amorphous HfO2, reaction Hf-O + NH3 → Hf-NH2 + H-O of one molecule with one Hf-O bond, at one 1.92 Å bond picked for a low transition state and for a low product, with the attacked Hf bonded to 7 O, and the leaving O to 2 Hf at an angle of 113° to the bond
functional: r²SCAN+rVV10
remark: this method missed its lab check on reaction energies; a learned potential made the glass; other bonds change too; the search is unsure in glasses with a metal; the attacked bond doesn't fully break
reaction free energy ΔG (T = 25 °C, p = 1 bar for each gas): 0.13 eV
reaction free energy ΔG (T = 400 °C, p = 1 bar for each gas): 0.78 eV
reaction free energy ΔG (T = 900 °C, p = 1 bar for each gas): 1.59 eV

silicon-rich hydrogenated amorphous silicon nitride (SiN:H) with 13% H (modelled as Si52N56H16), reaction Si-N + HF → Si-F + H-N of one molecule with one Si-N bond, at one 1.85 Å bond picked for a low transition state, with the attacked Si bonded to 4 N, and the leaving N to 3 Si at angles of 110° and 131° to the bond
functional: r²SCAN+rVV10
remark: this method missed its lab check on reaction energies; the glass is a bond-switching model; the molecule splits at another bond first
reaction free energy ΔG (T = 25 °C, p = 1 bar for each gas): -1.12 eV
reaction free energy ΔG (T = 400 °C, p = 1 bar for each gas): -0.52 eV
reaction free energy ΔG (T = 900 °C, p = 1 bar for each gas): 0.25 eV